First-principles data

Q: What does HSE06 on r2SCAN+rVV10 geometries give for SrO in the rock-salt structure with Be occupying 2 of the 16 Sr sites in the cell (one SQS supercell, lattice and ions fully relaxed) (remark: not checked against measurements)?
A: The E − [0.875 E(rs-SrO) + 0.125 E(wz-BeO)] is 193 meV per formula unit.